First-principles data

At the DFT (r2SCAN) level, SrZnNF(100) surface [P4/nmm] (7.3 Å film) (remark: doubtful: it includes the strain energy of another functional's geometry) shows a surface energy per unit area of 0.73 J m⁻².
At the DFT (r2SCAN) level, the (110) surface of CsCl-type GdCd [Pm-3m] (21.0 Å film) (remark: doubtful: it includes the strain energy of another functional's geometry) shows a surface energy per unit area of 0.95 J m⁻².
At the PET-OMat-S (machine-learned potential) level, HfWO₄(101) surface [P4/mmm] (11.4 Å film) shows a surface energy per unit area of 1.06 J m⁻².
According to DFT (PBE), Ta₃Nb₂C₅(010) surface [Immm] (4.4 Å film) (remark: doubtful: it includes the strain energy of another functional's geometry) has a surface energy per unit area of 1.67 J m⁻².
At the RPBE level, the (001) surface of NiFe [Cccm] (6.2 Å film) (remark: doubtful: it includes the strain energy of another functional's geometry) shows a surface energy per unit area of 2.39 J m⁻².
At the DFT (PBE) level, BaSrF₂Cl₂(110) surface [Imma] (8.6 Å film) shows a surface energy per unit area of 0.36 J m⁻².
According to DFT (PBE), MnFePdNi(100) surface [Ama2] (6.5 Å film) has a surface energy per unit area of 1.53 J m⁻².
According to DFT (PBE), SnGeSSe(110) surface [Pmc2₁] (14.6 Å film) (remark: doubtful: it includes the strain energy of another functional's geometry) has a surface energy per unit area of 0.30 J m⁻².
According to DFT (PBEsol), PdNiInSb(100) surface [Pmn2₁] (7.3 Å film) has a surface energy per unit area of 1.18 J m⁻².
At the PET-OMat-S (machine-learned potential) level, InAlP₂(112̄0) surface [P3m1] (6.0 Å film) shows a surface energy per unit area of 0.65 J m⁻².
At the PBE+D3(BJ) level, MgZn₂S₂Se(100) surface [I4̄m2] (4.0 Å film) (remark: doubtful: it includes the strain energy of another functional's geometry) shows a surface energy per unit area of 0.62 J m⁻².
According to MACE-MPA-0 (machine-learned potential), MgCd₂ZnTe₄(010) surface [Cm] (6.9 Å film) has a surface energy per unit area of 0.21 J m⁻².